tetragonal Ir1 Si3 Y1 (100) surface in No. 107, 8.3 Å slab by BLYP -> calculated band gap Eg 0.00 eV
monoclinic Co1 Ni1 Zr2 in No. 11 by PBEsol+DMFT -> largest screened d-shell local moment in the paramagnetic phase 0.090 Bohr magnetons, largest instantaneous d-shell magnetic moment 1.425 Bohr magnetons, quasiparticle mass enhancement 1.101
InFeB2O6 in R-3, Al substituting for In, 1 in 4 by PBEsol (remark: not the ground state) -> substitution energy -2.87 eV
hexagonal Li1 Pb1 Yb1 (11-20) surface in No. 187, 9.7 Å slab by HSE06 (remark: doubtful) -> electronic density of states near the Fermi level (within about 0.2 eV) 0.368 states/eV per atom